{"compound": "NTa", "space_group": "P6̄2m", "system": "interstitial Ru diffusion", "method": "r²SCAN", "net Bader charge of the Ru atom in the transition state [e]": -0.35, "local magnetic moment on Ru in the transition state [Bohr magnetons]": 0, "relaxation volume at the saddle point [Å^3]": 19.1, "minimum Ru-N distance at the transition state [Å]": 1.94, "minimum Ru-Ta distance at the transition state [Å]": 2.15}
{"compound": "C", "space_group": "Fd3̄m", "system": "Hᵢ-Mg(C) pair, total spin moment of 1 μB in the 0 charge state and 0 μB in the -1 charge state", "method": "HISS", "mass-weighted displacement ΔQ between charge states 0 and -1 [amu^½ Å]": 0.52, "largest atomic displacement between the 0 and -1 charge states [Å]": 0.14}
{"compound": "Si₃Ti₅", "space_group": "P6₃/mcm", "system": "C at a vacancy trap on the Ti sublattice, lowest of the inequivalent Ti sites, C coordinated by 5 Ti, vacancy formation included, C from CH₄ releasing H₂, removed Ti referenced to the pure element", "method": "RPBE on rescaled r²SCAN geometries", "remark": "not checked against measurements; a site further from the vacancy may bind it more", "energy of solution ΔE_sol (ZPE not included) [eV]": 3.69, "ΔE_sol (with r2SCAN ZPE correction) [eV]": 3.13}
{"compound": "O interstitial near the amorphous Al₂O₃/amorphous InGaZnO₄ interface", "system": "4.4 Å from interface 1 in a-InGaZnO₄, bonded to 2 O for q = +2 and to 2 Ga + 1 Zn for q = -2", "method": "TASK", "remark": "one site in one model; one charge is only metastable; the glass itself may hold the carrier; includes a wider rearrangement of the stack; its depth differs with its charge; the same calculation in HSE06 missed its lab check", "(+2/+1) charge transition level above the a-InGaZnO₄ VBM [eV]": -0.16}
{"compound": "amorphous indium gallium zinc oxide with an atomic ratio of In:Ga:Zn = 1:3:2", "system": "O atom (bonded to 1 In, 1 Ga and 2 Zn; 3.79 Å from the defect) at interstitial H (charge -1; as a hydroxyl; nearest metals Ga at 2.5 Å, Zn at 2.5 Å, Zn at 2.6 Å, Ga at 2.7 Å and In at 2.9 Å)", "method": "LAK on r²SCAN geometries", "remark": "such values missed their lab check; a learned potential made the glass; metals trap two of the electrons, and in HSE06 such forms are almost never as stable as charge +1; includes a lasting rearrangement of the glass", "electric quadrupole coupling constant C_Q of the O-17 nucleus [MHz]": -4.02}
{"compound": "water attack on cluster-modeled Ta₂O₅ (TaO(OH)₂-OTaO(OH)₂) with Ta-O bond rupture in aqueous solution", "system": "microsolvated by 3 additional waters, hydrolysis in pure water", "method": "r²SCAN-D4/SMD//B3LYP-D4", "remark": "this method missed its lab check; the metal has fewer neighbors than in many solids, so may react far more easily than its film; the metal may hold too few waters; ωB97M-V's barriers on metals are below measured ones; forms with a further bridge, which can be much lower, were left out", "ΔG‡(25 °C, largest rise from reactants or any earlier minimum) [kJ mol⁻¹]": 54.6, "log10 of the pseudo-first-order Eyring rate constant per bond in s⁻¹ at 25 °C in pure water": 3.2}
{"compound": "aqueous cleavage of the Si-Si bond of SiF₃-SiF₃ (a cluster model of silicon) by water", "system": "in neat water with 3 additional explicit waters, associative route", "method": "ωB97M-V/C-PCM//B3LYP-D4", "remark": "this method missed its lab check; the change with temperature is unreliable", "log10 of the pseudo-first-order Eyring rate constant per bond in s⁻¹ at 80 °C in pure water": 4.2, "log10 of the pseudo-first-order Eyring rate constant per bond in s⁻¹ at 160 °C in pure water": 5.6}
{"compound": "bare α-Al2O3(1-102)", "system": "C atom (bonded to 2 H, O and C) of intact adsorbed EtOH, coverage 0.82 per nm²", "method": "PBEsol ΔSCF on r²SCAN+rVV10 geometries", "remark": "not checked against measurements", "ΔE_B(C 1s) relative to gas-phase ethanol (C bonded to 2 H, O and C) [eV]": -0.04}
{"compound": "hexagonal BN", "system": "V(N)-Si(B) pair, at the measured lattice, charge -2, atom: B with 2 N at 1.43 to 1.48 Å and 1 Si at 1.94 Å, 1.9 Å from the defect", "method": "HSE06 ΔSCF on r²SCAN geometries", "remark": "such values missed their lab check, which had only other elements", "B 1s core-level shift relative to the perfect crystal [eV]": -4.10}
{"compound": "amorphous Ga-Zn-O with Ga:Zn = 1:5", "system": "O atom (bonded to 1 Ga and 3 Zn; 2.99 Å from the defect) at an O vacancy (charge +2; the missing O was bonded to 1 Ga and 2 Zn; nearest metals Zn at 2.2 Å, Zn at 2.3 Å, Ga at 2.7 Å, Ga at 3.1 Å and Zn at 3.3 Å)", "method": "r²SCAN", "remark": "not checked against measurements; a learned potential made the glass; includes a lasting rearrangement of the glass; without the cell's charged background, about 0.2 eV higher per unit of positive charge; with the core hole its sign may differ", "initial-state oxygen 1s core-electron binding energy minus its mean value in the film without defects [eV]": 0.76, "initial-state chemical shift of the O 1s XPS binding energy from the same atom's defect-free value [eV]": 0.44}
{"compound": "wurtzite GaN", "space_group": "P6₃mc", "system": "point defect Re(Ga), charge +2, spin 1, about C3v symmetry, nucleus: Ga with 4 N at 1.93 to 2.03 Å, 3.27 Å from the atom with the most spin, mean of 3 alike", "method": "PBEsol on HSE06 geometries", "⁶⁹Ga nuclear quadrupole coupling eQV_zz/h [MHz]": 25.9, "atomic spin population (Voronoi partitioning) [electrons]": 0.017}
{"compound": "bare α-quartz SiO2(0001), closed by siloxane bridges", "system": "reaction SiH(NMe2)3 → SiH(NMe2)2* + NMe2* (dissociative adsorption), 1.44 nm² cell", "method": "HSE06-D3(BJ)//r²SCAN+rVV10 with a ωB97M-V cluster correction", "remark": "not checked against measurements", "adsorption energy E_ads of the reactant (negative = exothermic) [eV]": -0.60}